rhombohedral Ag₂RuBr₆ in #148, 2D slab, 2L by HISS -> electron affinity (EA) 5.92 eV
trigonal Th₂N₂Se in #164, (112̄0) face, 4.0 Å thick film by GGA-PBEsol -> electron affinity (EA) 2.64 eV
hexagonal KHBr₂ in #194, (112̄0) face, 7.7 Å thick film by r²SCAN -> electron affinity (EA) 1.30 eV
trigonal BaCo₂F₆ in #162, (112̄0) face, 10.6 Å thick film by GGA-PBEsol -> electron affinity (EA) 4.71 eV
MgY2CoO6 in R-3, (11-20) surface, 10.8 Å film by HSE -> electron affinity (EA) 4.69 eV
orthorhombic CaCuO₂ in #63, (0 0 1) face, 7.7 Å thick film by HSE -> electron affinity (EA) 3.59 eV
orthorhombic GaSF in #58, 2D slab, 3L by rVV10 -> electron affinity (EA) 5.48 eV
monoclinic HfSSe in #15, 2D slab, layer count 1 by r²SCAN -> electron affinity (EA) 4.98 eV
monoclinic In₂Al₃P₅ in #5, (1 0 0) face, 13.3 Å thick film by HSE -> electron affinity (EA) 3.34 eV
orthorhombic AlAsO₄ (aluminium arsenate) in #65, (1 0 0) face, 6.0 Å thick film by HSE12 -> electron affinity (EA) 8.14 eV
InGeO3 in P-31m, (10-10) surface, 9.2 Å film by DFT-LDA -> electron affinity (EA) 4.76 eV
Cd2Zn3S2Te3 in R3m, (11-20) surface, 6.3 Å film by vdW-DF-cx -> electron affinity (EA) 3.62 eV
Cs2NaFeCl6 double perovskite in Fm-3m, (110) surface, 7.3 Å film by HISS -> electron affinity (EA) 4.07 eV
monoclinic Tl₂PdHgCl₆ in #12, (1 0 0) face, 10.3 Å thick film by HSE -> electron affinity (EA) 3.86 eV
monoclinic Hf₃TiS₆Se₂ in #8, 2D slab, layer count 1 by rev-vdW-DF2 -> electron affinity (EA) 5.62 eV
monoclinic ZrO₂ (zirconium oxide) in #12, (0 1 0) face, 7.4 Å thick film by r²SCAN -> electron affinity (EA) 2.40 eV [experimental value: ZrO2 (phase not stated): electron affinity 2.5 eV]
orthorhombic BiInSe₃ in #62, (1 0 0) face, 4.9 Å thick film by HSE -> electron affinity (EA) 4.70 eV
Hg₃ZnS₄, slab model of the (010) surface, around 8 Å in thickness, indices relative to the ordered structure's axes, outermost S exchanged for Se by HSEsol -> electron affinity (EA) 4.28 eV
trigonal ScAlN₂ in #156, (112̄0) face, 5.0 Å thick film by GGA-PBEsol -> electron affinity (EA) 2.53 eV
tetragonal Ca₄ZnO₅ in #79, (1 1 0) face, 10.4 Å thick film by MS1 -> electron affinity (EA) 1.06 eV
monoclinic BaCoTe₂O₈ in #12, (1 0 0) face, 8.4 Å thick film by HSE -> electron affinity (EA) 4.68 eV
tetragonal KBH₄ (potassium tetrahydroborate) in #137, (1 0 0) face, 7.0 Å thick film by HISS -> electron affinity (EA) 0.94 eV
rhombohedral Al₅As₃Sb₂ in #160, (112̄0) face, 4.1 Å thick film by r²SCAN -> electron affinity (EA) 3.62 eV
rhombohedral HNiOCl in #160, (0 1 0) face, 4.9 Å thick film by r²SCAN -> electron affinity (EA) 5.11 eV